Calculated properties

## TaN [P-6m2], Fe migration by the vacancy mechanism, on N's site, paired with a vacancy of N
PBEsol on r2SCAN geometries results
remark: not checked against measurements; a lower path may be missing; activation energies built on it missed their lab check
in-plane migration barrier, (001) plane: 3.89 eV
upper bound on the barrier to 3D long-range migration, Em: 6.07 eV
peak energy of the highest impurity–vacancy exchange step, measured from the most strongly bound impurity–vacancy pair: 2.52 eV

## boundary diffusion of interstitial N along the [001]-axis Σ5 (210) symmetric tilt grain boundary in CsCl-type RuAl
PBEsol results
remark: not checked against measurements
Em along [001]: 0.46 eV
Em along [1-20]: 1.96 eV
minimum migration barrier over directions, relative to the bulk value: -1.34 eV
migration barrier in the easiest direction minus the bulk's, plus the segregation energy: -1.50 eV

## RhAl [Pm-3m], Pt migration by the vacancy mechanism, on Rh's site, paired with a vacancy of Rh
PBEsol on r2SCAN geometries results
remark: not checked against measurements; an upper bound; activation energies built on it missed their lab check
migration energy for three-dimensional diffusion: 3.64 eV
peak energy of the highest impurity–vacancy exchange step, measured from the most strongly bound impurity–vacancy pair: 3.50 eV

## MoSi2 [I4/mmm], v_Mo
r²SCAN results
remark: this method missed its lab check on diffusion in compounds; a lower path may exist; uses lower magnetic states in which it wasn't relaxed
migration barrier in the basal plane: 5.86 eV
Em along c: 7.55 eV